## bare W(110), surface W atom (bonded to 10 W, and to O and C of the adsorbate; 0.1 Å above the adsorbate-free surface's top heavy atom; one of 2 alike) beside reacted CO2 (split into CO (on W) and O (on W)), coverage 0.88 per nm²
r2SCAN ΔSCF on r2SCAN+rVV10 geometries results
remark: its lab check passed, but had no case like this; other products may be lower
W 4f7/2 binding energy (referenced to the Fermi level, calibrated to one measured line): 31.37 eV
W 4f7/2 binding energy shift relative to the substrate peak: -0.02 eV
W 4f7/2 initial-state shift vs. the substrate line: 0.13 eV
final-state (screening) contribution to the W 4f7/2 binding energy shift from the substrate line: -0.15 eV

## W(001)/Hf0.5Zr0.5O2 (orthorhombic)/W(001) + 6.0 O/nm², W atom (bonded to 1 H at 1.97 Å, 2 O at 2.00 to 2.60 Å and 6 W at 2.68 to 3.29 Å; bonded to the added H; in the electrode's outer plane that the polarization points towards) at H on O's site (1.1 Å outside the electrode's outer plane that the polarization points towards) in a stack
PBEsol ΔSCF on r2SCAN geometries results
remark: atoms' shifts narrowly missed their lab check; one small model of the interface; the stack has a lower, rebuilt form; includes a wider rearrangement of the stack
W 4f7/2 binding energy relative to the Fermi level, calibrated to one measured line: 31.33 eV
W 4f binding energy shift with respect to the average peak position within the electrode without the defect: 0.28 eV
W 4f initial-state shift with respect to the average binding energy in the electrode interior of the defect-free stack: 0.45 eV
total minus initial-state W 4f core-level shift, both measured from the mean line inside the electrode in the defect-free model: -0.17 eV